When Au$_3$Ag$_4$ (0 1 0) (space group Immm) (6.1 Å thin film) is calculated with PBEsol (remark: doubtful), the density of states within about 0.2 eV of the Fermi energy is 0.342 states/eV per atom.
We ran mBEEF on Zr$_4$PtGa (space group I422) and found that its density of states within about 0.2 eV of the Fermi energy is 1.047 states/eV per atom.
When IrCo$_2$Ga (1 1 0) (space group F$\bar{4}$3m) (4.1 Å thin film) is calculated with PBEsol, the density of states within about 0.2 eV of the Fermi energy is 1.285 states/eV per atom and the largest atomic spin magnetic moment is 1.921 μ_B.
When the (100) surface of LaZnAs2 (space group P4/nmm) (6.1 Å film) is calculated with PBEsol, the density of states within about 0.2 eV of the Fermi energy is 0.430 states/eV per atom.